Within r²SCAN, monoclinic Ca3Nb2O8 in C2/m is found to have an average distance from the Ca site to its 6 nearest neighbors of 2.359 Å.
Within r²SCAN, CaZrP2O8 in C2/m is found to have an average distance from the Ca site to its 6 nearest neighbors of 2.436 Å.
monoclinic calcium pyrophosphate in C2/m was studied in HSE06, where its average distance from the Ca site to its 6 nearest neighbors equals 2.361 Å.
monoclinic ordered Ca2AsCl0.5Br0.5 in P2/m was studied in r²SCAN, where its average distance from the Ca site to its 6 nearest neighbors equals 3.027 Å.